Simulation summary

We ran r²SCAN50 on Ca₄BiTe₂Cl (I4/mmm) and found that its calculated band gap is 3.93 eV.

We ran rVV10 on Ga2TeSe2 (Cm) (remark: doubtful: the gap is so narrow that the bands may be crossed or inverted) and found that its calculated band gap is 0.08 eV.